In<sub>6</sub>PAs<sub>3</sub>Sb<sub>2</sub> (P3m1, #156), mercury incorporated on the indium sublattice (site 1 of 6), doped with 4.17% mercury by PBE → lattice parameter along the a axis 4.055 Å, lattice parameter c 21.10 Å, average distance from the impurity site to the 6 nearest atoms 2.950 Å, relative change in volume per atom -0.220 %
AlScO<sub>3</sub> (C2/m, #12) by PBE (remark: doubtful) → electron band mass 1.43 m_e